DFT (r2SCAN) predicts that an arsenic atom occupying an oxygen lattice site in monoclinic hafnium dioxide in P21/c, #14 (on the O site with 3 Hf neighbours at a mean 2.08 Å, net spin 0 μB at charge +5 and 1 μB at charge +4, in a metastable form at charge +4) (remark: it has rearranged away from the named sites; one charge is never the lowest (negative U); this method missed its lab check) has a transition level (5+/4+) above Ev of 1.82 eV and a transition level (5+/4+) below Ec of 2.77 eV.

rev-vdW-DF2 predicts that Cr_W + H adatom pair in a suspended 2H-WSe2 monolayer (remark: the same atoms are lower as another defect; such values missed their lab check) has a double acceptor level (1−/2−) above Ev of 2.37 eV, a double acceptor level (1−/2−) below Ec of -0.77 eV and a position of the -1/-2 defect transition level relative to E_vac of -2.94 eV.

r²SCAN+rVV10 with HSE06 band edges gives Ni on Zn's site in ZnTe in F-43m (remark: spin-orbit coupling matters here, and is left out; less sure for a partly filled d or f shell; this method missed its lab check) an acceptor level (0/1−) above Ev of 1.14 eV and an acceptor level (0/1−) below Ec of 1.18 eV.

hybrid DFT (HSE06) gives Li on Si's site in 3C-SiC in F-43m a donor level (1+/0) above Ev of 0.36 eV, a donor level (1+/0) below Ec of 1.87 eV, an acceptor level (0/1−) above Ev of 1.22 eV, an acceptor level (0/1−) below Ec of 1.01 eV, a double acceptor level (1−/2−) above Ev of 1.69 eV and a double acceptor level (1−/2−) below Ec of 0.54 eV.